{"compound": "BaSr2Si3O9", "space_group": "R3m", "method": "DFT-HSE06", "average electron effective mass [m_e]": 0.42}
{"compound": "Ge2SeTe", "space_group": "Pmc21", "method": "r2SCAN+rVV10", "average electron effective mass [m_e]": 0.24}
{"compound": "GaSeTe", "space_group": "#1", "method": "HSEsol", "average electron effective mass [m_e]": 0.25}
{"compound": "ordered Cs0.5Rb0.5MgP", "space_group": "#99", "method": "DFT-HSE06", "average electron effective mass [m_e]": 0.21}
{"compound": "Ba3NF3", "space_group": "#11", "method": "DFT (LDA)", "average electron effective mass [m_e]": 0.67}
{"compound": "ZnSiP2", "space_group": "#43", "method": "DFT-HSE06", "average electron effective mass [m_e]": 0.33, "experimental value": "ZnSiP2 (I-42d): electron mass = 0.11 m_e"}
{"compound": "MgSnN2", "space_group": "#122", "method": "DFT-PBEsol", "average electron effective mass [m_e]": 0.13}
{"compound": "Ga2TeSe", "space_group": "P63mc", "system": "sheet, 3 layers", "method": "r2SCAN+D3(BJ)", "remark": "doubtful", "average electron effective mass [m_e]": 0.16}
{"compound": "RbLi2YCl6", "space_group": "#148", "method": "DFT-PBEsol", "remark": "doubtful", "average electron effective mass [m_e]": 2.00}
{"compound": "BiSb3Se4Te2", "space_group": "Cm", "method": "DFT (LDA)", "average electron effective mass [m_e]": 0.11}
{"compound": "4H-AgI", "space_group": "#186", "system": "2D form, 2-layer slab", "method": "rVV10", "average electron effective mass [m_e]": 0.28}
{"compound": "ZrS2Br2", "space_group": "#2", "system": "2D form, 2-layer slab", "method": "HSE06+D3(BJ)", "average electron effective mass [m_e]": 2.90}
{"compound": "AgAu2VSe4", "space_group": "#111", "method": "SCAN+rVV10", "average electron effective mass [m_e]": 1.53}
{"compound": "Cs2SbOF5", "space_group": "#107", "method": "PBEsol+D3(BJ)", "average electron effective mass [m_e]": 0.98}
{"compound": "InAl2P2As", "space_group": "#119", "method": "r2SCAN+D4", "remark": "doubtful", "average electron effective mass [m_e]": 0.33}
{"compound": "SrH2S2", "space_group": "P-3m1", "system": "sheet, 1 layer", "method": "r2SCAN+D3(BJ)", "remark": "doubtful", "average electron effective mass [m_e]": 0.79}
{"compound": "SnPt2Se6", "space_group": "#162", "method": "r2SCAN+D3(BJ)", "remark": "doubtful", "average electron effective mass [m_e]": 0.57}
{"compound": "Bi2InSbSTe5", "space_group": "#6", "method": "r2SCAN+rVV10", "remark": "doubtful", "average electron effective mass [m_e]": 0.28}
{"compound": "ordered SrS0.8Se0.2", "space_group": "#12", "method": "HSEsol", "remark": "doubtful", "average electron effective mass [m_e]": 0.40}
{"compound": "AlB2P2As", "space_group": "I-4m2", "method": "DFT-PBEsol", "remark": "doubtful", "average electron effective mass [m_e]": 0.38}
{"compound": "1T-HfS2", "system": "2D form, 2-layer slab", "method": "rev-vdW-DF2", "average electron effective mass [m_e]": 0.44}
{"compound": "RhSbO4", "space_group": "P21/c", "method": "DFT-r2SCAN", "average electron effective mass [m_e]": 0.99}
{"compound": "ScBi2SbSe6", "space_group": "#8", "system": "2D form, 1-layer-thick film", "method": "DFT (LDA)", "average electron effective mass [m_e]": 0.22}
{"compound": "ordered Cd0.2Zn0.8Se0.8Te0.2", "space_group": "#5", "method": "DFT-PBEsol", "average electron effective mass [m_e]": 0.08}